Calculated properties

N on Si's site with added H near the interface of SiO2 on Si0.75Ge0.25(001) strained to Si, 3.8 Å into the Si0.75Ge0.25 from interface 1 / HSE06 (remark: one site in one model; not checked against measurements) / H binding energy at fixed charge state q = -1 (free-atom reference, positive = bound): 2.20 eV
P on Si's site with added H near the SiO2/Si(001) interface, model 3, located in Si, interface 1 at a distance of 0.3 Å / HSE06 (remark: one site in one model; not checked against measurements) / H binding energy at fixed charge state q = +1 (free-atom reference, positive = bound): 2.10 eV
•N≡Si2Ga dangling bond with an added H, near the interface of Si3N4 on polar-face GaN, a-Si3N4/GaN(0001) Ga-face, interface 1, 1.1 Å into the a-Si3N4 / r2SCAN (remark: one site in one model; a lower structure may be missing; a form with H as a separate proton is probably lower; not checked against measurements) / H binding energy at fixed charge state q = 0 (free-atom reference, positive = bound): 4.03 eV / E_bind(H) (relative to the isolated atom, εF at the VBM of GaN, positive if exothermic): 3.53 eV
regular Si-Si bond with added H near the interface of SiO2 on Si0.5Ge0.5(001) strained to Si, in the Si0.5Ge0.5, 1.6 Å away from interface 1 / HSE06 (remark: one site in one model; its depth differs with its charge; not checked against measurements) / H binding energy at fixed charge state q = 0 (free-atom reference, positive = bound): 0.95 eV / binding energy with respect to free atomic hydrogen for a mid-gap Fermi level in Si0.5Ge0.5 (positive means favourable): 1.00 eV / energy released on binding a free H atom with the Fermi level at the bottom of the Si0.5Ge0.5 conduction band: 1.37 eV
C on O's site with added H near the interface of amorphous HfO2 on amorphous In3GaZn2O8, 0.5 Å into the amorphous In3GaZn2O8 from interface 1 / HISS (remark: one site in one model; includes a wider rearrangement of the stack; not checked against measurements) / H binding energy at fixed charge state q = +2 (free-atom reference, positive = bound): 1.74 eV / H binding energy at fixed charge state q = +1 (free-atom reference, positive = bound): 3.03 eV / H binding energy at fixed charge state q = 0 (free-atom reference, positive = bound): 3.48 eV / Eb(H) at EF = EC of a-In3GaZn2O8 (vs. free H atom, Eb > 0 means bound): 3.20 eV
N on O's site with added H near the interface of amorphous SiO2 on β-Ga2O3(-201), 3.1 Å into the β-Ga2O3 from interface 1 / HISS (remark: one site in one model; not checked against measurements) / H binding energy at fixed charge state q = 0 (free-atom reference, positive = bound): 4.42 eV / binding energy (positive if bound) relative to a free H atom (Fermi level at mid-gap of β-Ga2O3): 4.07 eV / binding energy (positive if bound) relative to a free H atom (Fermi level at the CBM of β-Ga2O3): 1.39 eV
C on N's site with added H near the interface of pseudomorphic Al0.25Ga0.75N on GaN(0001), 3.6 Å into the Al0.25Ga0.75N from interface 1, the Ga face, (0001), of GaN against Al0.25Ga0.75N / r2SCAN (remark: one site in one model; not checked against measurements) / H binding energy at fixed charge state q = 0 (free-atom reference, positive = bound): 3.33 eV / E_bind(H) (relative to the isolated atom, εF at the VBM of GaN, positive if exothermic): 3.33 eV / binding energy with respect to free atomic hydrogen for a mid-gap Fermi level in GaN (positive means favourable): 2.61 eV / energy released on binding a free H atom with the Fermi level at the bottom of the GaN conduction band: 1.43 eV
(V_O + H) near the interface of amorphous SiO2 with overlying monoclinic HfO2(001), distance to interface 1 = 0.7 Å, in m-HfO2 / r2SCAN (remark: one site in one model; the defect moves or rebonds away from this site; the passivant doesn't stay bonded at the defect; a nearby site is lower; a lower state of another sort isn't counted; its depth differs with its charge; not checked against measurements) / H binding energy at fixed charge state q = +2 (free-atom reference, positive = bound): 0.26 eV
N replacing O, plus added H, near the interface of an amorphous Al2O3 layer on amorphous InGaZnO4, 0.2 Å from interface 1 on the amorphous InGaZnO4 side / r2SCAN (remark: one site in one model; includes a wider rearrangement of the stack; its depth differs with its charge; the passivant doesn't stay bonded at the defect; an unsure charge correction; not checked against measurements) / binding energy Eb referenced to an isolated H atom, positive for a bound state, for the Fermi level at the valence band maximum of amorphous InGaZnO4: 4.20 eV / energy gain on capture of a free H atom (positive if bound), Fermi level at the centre of the a-InGaZnO4 gap: 3.45 eV
P on Si's site with added H near the interface of Al2O3 on Si(001), 3.2 Å into the Si from interface 1, the upper (001) face of Si against Al2O3 / r2SCAN (remark: one site in one model; includes a wider rearrangement of the stack; not checked against measurements) / H binding energy at fixed charge state q = +1 (free-atom reference, positive = bound): 1.16 eV
As vacancy with added H near the Al2O3/Ga-terminated GaAs(001) interface, 1.7 Å deep in GaAs, from interface 1 at its cation-terminated top (001) face bordering Al2O3 / HSE06 (remark: one site in one model; the defect moves or rebonds away from this site; includes a wider rearrangement of the stack; its depth differs with its charge; not checked against measurements) / H binding energy at fixed charge state q = -2 (free-atom reference, positive = bound): 3.02 eV
Si vacancy with added H near the interface of Si3N4 on Si(001), located in Si, interface 1 at a distance of 3.8 Å / r2SCAN (remark: one site in one model; the defect moves or rebonds away from this site; includes a wider rearrangement of the stack; its rebonding leaves an atom further out short of a bond; a broken-symmetry spin state; not checked against measurements) / H binding energy at fixed charge state q = -1 (free-atom reference, positive = bound): 2.40 eV
defect complex of an oxygen vacancy and an added hydrogen atom near the a-ZrO2/a-Al2O3 heterointerface, 0.1 Å from interface 1 on the amorphous Al2O3 side / r2SCAN (remark: one site in one model; includes a wider rearrangement of the stack; a lower structure may be missing; the passivant doesn't stay bonded at the defect; its depth differs with its charge; not checked against measurements) / binding energy Eb referenced to an isolated H atom, positive for a bound state, for the Fermi level at the valence band maximum of amorphous ZrO2: 4.87 eV / energy gain on capture of a free H atom (positive if bound), Fermi level at the centre of the a-ZrO2 gap: 2.88 eV
C on Si's site with added H near the interface of pseudomorphic Si0.75Ge0.25 on Si(001), in the Si0.75Ge0.25, 3.4 Å away from interface 1 / HISS (remark: one site in one model; not checked against measurements) / H binding energy at fixed charge state q = 0 (free-atom reference, positive = bound): 1.81 eV / E_bind(H) (relative to the isolated atom, εF at the VBM of Si0.75Ge0.25, positive if exothermic): 1.85 eV / binding energy with respect to free atomic hydrogen for a mid-gap Fermi level in Si0.75Ge0.25 (positive means favourable): 1.81 eV / energy released on binding a free H atom with the Fermi level at the bottom of the Si0.75Ge0.25 conduction band: 1.92 eV
C replacing O, plus added H, near the interface of an amorphous HfO2 layer on amorphous InGaZn4O7, 3.7 Å from interface 1 on the amorphous InGaZn4O7 side / HSE06 (remark: one site in one model; includes a wider rearrangement of the stack; an unsure charge correction; not checked against measurements) / H binding energy at fixed charge state q = +4 (free-atom reference, positive = bound): 0.74 eV
C on N's site with added H near the interface of Al2O3 on GaN(0001), 6.1 Å into the GaN from interface 2, the N face, (000-1), of GaN against Al2O3 / HISS (remark: one site in one model; the passivant doesn't stay bonded at the defect; not checked against measurements) / H binding energy at fixed charge state q = +1 (free-atom reference, positive = bound): 3.05 eV